Within r²SCAN+rVV10//rev-vdW-DF2, Al(C2H5) adsorbed on the Al/Ru-terminated RuAl(110) surface (remark: the same calculation in rev-vdW-DF2 missed its lab check; the slab's lower magnetic state isn't used) is found to have a formation energy with Al(s), CH4(g) and H2(g) as reference states of -0.18 eV.

The reaction Pb* + 2 F* + HCl(g) → Pb vacancy + PbFCl(g) + HF(g) at a top Pb atom (originally bonded to 7 F) on β-PbF2(111) (1.35 nm² cell) was studied in r²SCAN+rVV10 (remark: this method missed its lab check on which materials etch; may include a rearrangement of the surface; the vacancy's form may be peculiar to r2SCAN+rVV10), where its energy change of the overall reaction per etched atom equals 2.45 eV.

Within rev-vdW-DF2, the reaction AlClI2* → AlI2* + Cl* on Al-terminated Ni2Al3(10-11) (remark: this method missed its lab check) is found to have an E_TS − E_IS, with the adsorbed reactant as initial state of 0.43 eV and an apparent activation barrier, referenced to the gas-phase reactant of -2.43 eV.

HCOOH(ads) on Cl-precovered Ir(111) with an Cl areal density of 7.8 × 10^14 cm⁻² (supercell area of 1.03 nm²) was studied in RPBE//rev-vdW-DF2 (remark: the same calculation in rev-vdW-DF2 missed its lab check on clean surfaces; the search may have missed a lower arrangement of the layer; it binds differently on the clean surface), where its change in E_ads with respect to the pristine surface (positive = less strongly bound) equals 0.11 eV.

Within r²SCAN molecular dynamics, the gallium recoil atom in ordered In0.5Ga0.5As (CuAu-ordered ZB, knock-on atom with 4 As neighbours, 144-atom box at 0 K, recoil direction [-0.41 -1 -0.02], 41° off the nearest bond, undeflected path passing 1.3 Å from the As atom 4.7 Å ahead, single 24.8 eV recoil run) is found to have a PE at 652.86 fs, referenced to the perfect lattice of 12.65 eV, a PE at 975.36 fs, referenced to the perfect lattice of 11.54 eV and a PE at 1462.86 fs, referenced to the perfect lattice of 10.22 eV.

Ta(CH3)3Cl2* dissociation to Ta(CH3)3Cl* + Cl* on the (110) face of Al-terminated Al3Ta carrying 3.6 CH3CH(CH2)CH3 per nm² (supercell area of 1.4 nm²) was studied in harmonic transition-state theory on r²SCAN+rVV10//rev-vdW-DF2 (remark: the same calculation in rev-vdW-DF2 missed its lab check on clean surfaces' barriers; the barrier may be too high, as the path starts above the reactants' lowest state; the saddle has no imaginary mode on a rigid slab; the layer rearranges into a higher form than its reference, and a lower one may exist; may be too fast, as any rise to the separated fragments isn't counted), where its log10(k_f/s⁻¹) at 200 °C equals 2.9, its log10(k_f/s⁻¹) at 300 °C equals 4.7, its log10(k_f/s⁻¹) at 400 °C equals 6.0 and its log10 of the reactive sticking coefficient at 300 °C, neglecting site blocking by the layer equals -8.8.

Within binary-encounter-Bethe (BEB) theory on Hartree-Fock orbitals with an ωB97M-V threshold, gaseous MgCp(NHtBu) (name: (tert-butylamido)(cyclopentadienyl)magnesium) (remark: not checked against measurements) is found to have a σ_ion (total, electron impact, 50 eV) of 25.3 Å², a σ_ion (total, electron impact, 70 eV) of 26.6 Å², a σ_ion (total, electron impact, 100 eV) of 25.7 Å², a σ_ion (total, electron impact, 200 eV) of 20.2 Å², a σ_ion (total, electron impact, 500 eV) of 11.7 Å² and a σ_ion (total, electron impact, 1000 eV) of 7.09 Å².

An Os dopant on a Zr site in m-zirconia (charge +2, spin 1, about C1 symmetry, nucleus: O with 1 Os at 1.88 Å and 2 Zr at 2.24 to 2.29 Å, 1.88 Å from the atom with the most spin) was studied in r²SCAN on HSE06 geometries (remark: in a test radical the isotropic part was over 25% off the all-electron value), where its isotropic part of the ¹⁷O hyperfine tensor equals -11.5 MHz and its electron–nuclear dipolar coupling constant T for ¹⁷O (A∥ = A_iso + 2T) equals -8.18 MHz.